Simulation summary

FeLaN2 (space group P3_121) / r2SCAN / rms displacement along one axis at 298 K (La): 0.073 Å / rms displacement along one axis at 298 K (Fe): 0.064 Å / rms displacement along one axis at 298 K (N): 0.086 Å
Co2(OH)3Br (space group C2/m) / r2SCAN+U / rms displacement along one axis at 298 K (Co): 0.096 Å / rms displacement along one axis at 298 K (O): 0.101 Å / rms displacement along one axis at 298 K (H): 0.168 Å / rms displacement along one axis at 298 K (Br): 0.107 Å
HoPtSn (space group P-62m) / r2SCAN / rms displacement along one axis at 298 K (Ho): 0.079 Å / rms displacement along one axis at 298 K (Pt): 0.080 Å / rms displacement along one axis at 298 K (Sn): 0.072 Å
cubic CoGe / r2SCAN / rms displacement along one axis at 298 K (Co): 0.071 Å / rms displacement along one axis at 298 K (Ge): 0.069 Å
BaMnPF (space group P4/nmm) / r2SCAN / rms displacement along one axis at 298 K (Ba): 0.091 Å / rms displacement along one axis at 298 K (Mn): 0.088 Å / rms displacement along one axis at 298 K (P): 0.088 Å / rms displacement along one axis at 298 K (F): 0.107 Å
AuBiCaSr (space group F-43m) / r2SCAN+rVV10 / rms displacement along one axis at 298 K (Sr): 0.117 Å / rms displacement along one axis at 298 K (Ca): 0.124 Å / rms displacement along one axis at 298 K (Au): 0.199 Å / rms displacement along one axis at 298 K (Bi): 0.114 Å
BaS4Sc2 (space group Pnma) / r2SCAN / rms displacement along one axis at 298 K (Ba): 0.089 Å / rms displacement along one axis at 298 K (Sc): 0.085 Å / rms displacement along one axis at 298 K (S): 0.086 Å
BaGeSe4Zn (space group Ama2) / r2SCAN+rVV10 / rms displacement along one axis at 298 K (Ba): 0.123 Å / rms displacement along one axis at 298 K (Zn): 0.130 Å / rms displacement along one axis at 298 K (Ge): 0.107 Å / rms displacement along one axis at 298 K (Se): 0.117 Å
GaIrTh (space group P-62m) / r2SCAN / rms displacement along one axis at 298 K (Th): 0.073 Å / rms displacement along one axis at 298 K (Ir): 0.081 Å / rms displacement along one axis at 298 K (Ga): 0.082 Å
BiGa2O8Ru (space group Cmmm) / r2SCAN / rms displacement along one axis at 298 K (Bi): 0.059 Å / rms displacement along one axis at 298 K (Ga): 0.065 Å / rms displacement along one axis at 298 K (Ru): 0.050 Å / rms displacement along one axis at 298 K (O): 0.075 Å
ZnInAlTe4 (space group I-4) / r2SCAN+rVV10 / rms displacement along one axis at 298 K (Zn): 0.129 Å / rms displacement along one axis at 298 K (In): 0.120 Å / rms displacement along one axis at 298 K (Al): 0.120 Å / rms displacement along one axis at 298 K (Te): 0.116 Å
melilite-type CuO7Si2Sr2 / r2SCAN / rms displacement along one axis at 298 K (Sr): 0.097 Å / rms displacement along one axis at 298 K (Cu): 0.110 Å / rms displacement along one axis at 298 K (Si): 0.079 Å / rms displacement along one axis at 298 K (O): 0.125 Å